DFT results

Hf₂Mn₃Ga in R3̄m, under biaxial strain of +1% in the (0001) plane | HISS | computed band-gap energy: 0.0 eV
InGa₂AlN₂P₂ in Pm | PBEsol+D3 | computed band-gap energy: 0.0 eV
magnesite (MgCO₃) in R3̄c | r²SCAN | cell length a: 4.634 Å | c lattice constant: 14.89 Å | density: 3.033 g/cm^3 | mean nearest-neighbour distance: 1.450 Å | d_min(Mg–first shell): 2.094 Å | longest Mg–X distance (X = first-shell neighbor): 2.094 Å [lab value: a = 4.637, c = 15.023 Å (magnesite, single crystal, hydrothermal synthetic crystal), density 3 g/cm³ (magnesite, 288 to 293 K)]
BiSb₃Se₂Te₄ in Pm | r2SCAN+D3(BJ) | formation energy from the elements: -0.2 eV atom⁻¹
ZrTe₂ in R3̄m, +1% biaxial strain parallel to (0001), zero out-of-plane strain | r2SCAN+rVV10 | N(E) within ~0.2 eV of E_F: 0.185 states/eV per atom | average band velocity magnitude at E_F: 3.890 10⁵ m/s | E(ε) − E(0): 1.800 meV atom⁻¹ | average in-plane stress (tensile positive): 0.902 GPa
Ta₂CrMn in P4/mmm | PBEsol | V/N: 14 A^3/atom
LiCo₂Si in Fm3̄m, constrained to the LiRh₂Si lattice | HSE06 (remark: doubtful) | frequency of the lowest Γ-point optical mode (negative values denote imaginary frequencies): 159.5 cm⁻¹
TiSi₂S₆ in P3̄1m | HISS | bulk modulus B_0: 123 GPa
delafossite AgGaO₂ in R3̄m, uniaxial [112̄0] strain of +2% | LDA | frequency of the lowest Γ-point optical mode (negative values denote imaginary frequencies): 88.57 cm⁻¹
C54-TiSi₂, uniaxial [100] strain of +1.2% | optB86b-vdW | computed band-gap energy: 0.0 eV [lab value: unstrained TiSi2 (face-centred orthorhombic, Fddd): band gap 0 eV (a metal, no gap)]
Sr4CdHgAs4 in Cm, +0.5% biaxial strain in the (001) plane | PET-OMat-S (machine-learned potential) (remark: without LO-TO splitting) | highest-frequency Γ mode without LO–TO splitting: 163 cm⁻¹
Co₂SiGe₂ in P3̄m1, constrained to the Co₂GaGe₂ lattice | HSE12s+SOC | computed band-gap energy: 0.0 eV
SnGeTe₄ in P4̄2c | PBEsol | formation energy from the elements: 0.0 eV atom⁻¹
InAl3P2Sb2 in Cm, on the lattice of GaAl3P2Sb2 | r2SCAN+SOC | computed direct gap E_g,dir: 1.392 eV
Ag2CuMg in Pmm2 | HSE06 | N(E) within ~0.2 eV of E_F: 0.227 states/eV per atom | average band velocity magnitude at E_F: 12.35 10⁵ m/s | shear modulus (VRH average): 25.18 GPa | VRH Young's modulus: 68.33 GPa | Hill-averaged Poisson ratio: 0.357 | isotropic aggregate V_P: 3.859 km/s
4H-SiC in P63mc | PBEsol | frequency of the lowest Γ-point optical mode (negative values denote imaginary frequencies): 188.7 cm⁻¹ | direction-averaged lattice contribution to the thermal conductivity at 300 K: 417.2 W/mK | κ_L (⊥ c, 300 K): 446.4 W/mK | lattice thermal conductivity in the c direction at 300 K: 358.9 W/mK | orientation-averaged phonon thermal conductivity at 300 K for isotopically pure material: 470.6 W/mK [lab value: thermal conductivity 5 W/(cm K) (4H), thermal conductivity 4.8 W/(cm K) (4H, single crystal, 5e+15 carriers per cm³, in the basal plane, 298 K, n-type, steady-state temperature difference), thermal conductivity 324 W/(m K) (4H, single crystal, along c, 300 K, semi-insulating)]